Calculated properties

## ordered W0.75Mo0.25SeTe [Cm], Sb-on-Te substitution (site 1 of 4), 12.5% Sb-doped
HSE results
remark: doubtful
total spin moment ms of the cell: 0.004 Bohr magnetons
maximum atom-resolved spin moment: 0.004 Bohr magnetons

## CoC2N2S2 [C2/m], neutral N monovacancy, supercell size: 28 atoms
rev-vdW-DF2 results
remark: doubtful
total spin moment ms of the cell: 3.054 Bohr magnetons
maximum atom-resolved spin moment: 0.835 Bohr magnetons

## Li4GeO4 [Cmcm], neutral Ge vacancy, 36-atom cell
r²SCAN results
total spin moment ms of the cell: 4 Bohr magnetons
maximum atom-resolved spin moment: 0.788 Bohr magnetons

## ordered Ge0.5Si0.5O2 [C2], Ga-on-Si substitution, 1-in-6 replacement
r²SCAN results
total spin moment ms of the cell: 1 Bohr magnetons
maximum atom-resolved spin moment: 0.189 Bohr magnetons

## Ta2NbN3 [R32], neutral Ta monovacancy, supercell size: 24 atoms
rSCAN results
remark: doubtful: the moment doesn't fit the electron count, so bands are partly filled on this k-mesh
total spin moment ms of the cell: 1.248 Bohr magnetons
maximum atom-resolved spin moment: 0.155 Bohr magnetons

## Cd4SeTe3 [P3m1], Bi substituting for Te (site 1 of 3), 1 in 12
GGA-PBE results
remark: doubtful: the moment doesn't fit the electron count, so bands are partly filled on this k-mesh
total spin moment ms of the cell: 0.556 Bohr magnetons
maximum atom-resolved spin moment: 0.116 Bohr magnetons

## marcasite-type OsP2, neutral Os-on-P antisite defect, supercell size: 24 atoms
r2SCAN+rVV10 results
remark: doubtful: the moment doesn't fit the electron count, so bands are partly filled on this k-mesh
total spin moment ms of the cell: 1.296 Bohr magnetons
maximum atom-resolved spin moment: 0.634 Bohr magnetons

## cubic perovskite RbMgF3, neutral Rb monovacancy, supercell size: 40 atoms
r²SCAN results
total spin moment ms of the cell: 1 Bohr magnetons
maximum atom-resolved spin moment: 0.046 Bohr magnetons